formula; symmetry; functional; heat of formation [eV/atom]
BaGa₄; I4/mmm; PET-MAD-S 1.6 (machine-learned potential); -0.53
IrN₂; P2₁/c; HSE06; 0.34
NbCrB8; C2/m; r2SCAN; -0.12
CoCuIn₃; P3m1; PBEsol; -0.02
ordered Ga₀.₅Al₀.₅Cl₂; P2₁/c; r2SCAN; -1.47
K₂TeBr₄I₂; C2/m; r2SCAN; -1.19
Ti5WCo4; P4/mmm; r2SCAN; -0.22
fluorite PaO₂; -; r2SCAN+D4; -3.88